When a surface Ni atom (bonded to 5 Si, and to Ta of the adsorbate; 0.2 Å below the adsorbate-free surface's top heavy atom) beside reacted TaCl5 (split into Cl3Ta (on Ni and Si) and 2 × Cl (on Si)) on clean NiSi(010) (Pnma setting, b the shortest axis) (adsorbed at an areal density of 0.89/nm²) is calculated with RPBE ΔSCF on r2SCAN+rVV10 geometries (remark: its lab check passed, but had no case like this; the thin slab distorts; the surface is metastable, as it has a lower form; other products may be lower), the Ni 2p3/2 chemical shift referenced to the substrate's own Ni 2p3/2 line is -0.14 eV.